At the PET-OMAD-S (machine-learned potential) level, strontium magnesium arsenide (SrMg2As2) in P-3m1, trigonal (+1.5% uniaxial strain along [0001]) shows an energy relative to the unstrained cell of 1.200 meV/atom and a uniaxial stress, positive in tension of 1.034 GPa.

According to PET-OMat-S (machine-learned potential), B11 AuTi in P4/nmm, tetragonal (+3.38% shear strain between [110] and [001]) has an energy relative to the unstrained cell of 5.354 meV/atom and a shear stress of 2.964 GPa.

According to r²SCAN, Hf2GeN4 in I-42d (+2.4% uniaxial strain along [001]) has an energy relative to the unstrained cell of 5.329 meV/atom and a uniaxial stress, positive in tension of 5.365 GPa.

At the LAK level, scandium indium nitride (Sc2InN3) in P-3m1, trigonal (-1.2% biaxial strain in the (0001) plane) shows an energy relative to the unstrained cell of 5.469 meV/atom and a mean in-plane stress, positive in tension of -5.588 GPa.

At the GFN1-xTB (tight binding) level, B2AsN in P-4m2 (+0.5% biaxial strain in the (001) plane) shows an energy relative to the unstrained cell of 0.627 meV/atom and a mean in-plane stress, positive in tension of 2.123 GPa.

According to r2SCAN+rVV10, WTe2 in R3m (+3% biaxial strain in the (0001) plane) has an energy relative to the unstrained cell of 21.46 meV/atom and a mean in-plane stress, positive in tension of 4.283 GPa.

At the LDA level, AlInPAs in Pmm2, orthorhombic (+1.5% uniaxial strain along [001], other dimensions held) shows an energy relative to the unstrained cell of 1.594 meV/atom and a uniaxial stress, positive in tension of 1.509 GPa.

At the PET-OMAD-S (machine-learned potential) level, yttrium scandium indium nitride (YSc2InN4) in Cmmm, orthorhombic (+1% biaxial strain in the (001) plane) shows an energy relative to the unstrained cell of 2.910 meV/atom and a mean in-plane stress, positive in tension of 3.724 GPa.